DFT results

formula & space group & system & theory & remark & result \\
\hline
Ta$_{2}$WPtSi$_{4}$ & Pm & - & r2SCAN meta-GGA & - & calculated band gap 0.0 eV \\
tetragonal zirconium oxide (100) surface & - & thickness t = 7.2 Å & DFT-LDA & - & ionization energy 6.2 eV \\
ordered In$_{0.8}$Ga$_{0.2}$P & Imm2 & - & PET-OMat-S (machine-learned potential) & - & elastic Debye temperature 308.5 K \\
ordered Ta$_{0.5}$Nb$_{0.5}$N & P-6m2 & neutral tantalum antisite on the niobium site, 36-atom host supercell, chemical potentials taken from the elemental phases & GGA-PBE & - & formation energy 0.0 eV \\
brucite MgH$_{2}$O$_{2}$ & P-3m1 & 2D sheet, 2 ML & PBE+D3(BJ) & - & electron affinity 1.2 eV \\
ordered Hf$_{0.5}$Ti$_{0.5}$O$_{2}$ & C2/m & tantalum-for-hafnium substitution, 1/6 substitution & GGA-PBE & doubtful: it includes the strain energy of another functional's geometry & substitution energy 2.0 eV \\
PtNiTe$_{2}$ & R3m & +1.5% biaxial strain in the (0001) plane & GGA-PBE & - & density of states within about 0.4 eV of the Fermi level 0.531 states/eV per atom \\
ordered SnS$_{0.5}$Se$_{1.5}$ & P2$_{1}$/m & 2D sheet, 3 ML & PBEsol+D3(BJ) & doubtful & electron effective mass 0.37 electron masses \\
L21 Co$_{2}$CrSi & - & - & GGA-PBE & - & magnetic moment 1.0 μB per atom \\
zinc-blende Si$_{0.5}$Ge$_{0.5}$ (110) surface & - & d$_{slab}$ = 9.9 Å, hydrogen termination & HSE06@PBE & - & ionization energy 4.9 eV \\
Ge$_{2}$N$_{2}$O (110) surface & Imm2 & thickness t = 8.8 Å & PBEsol+D3 & - & electron affinity 5.0 eV \\
C (carbon) & Fd-3m & (110)-oriented surface, d$_{slab}$ = 3.8 Å, hydrogen termination & RPBE & - & ionization energy 3.9 eV \\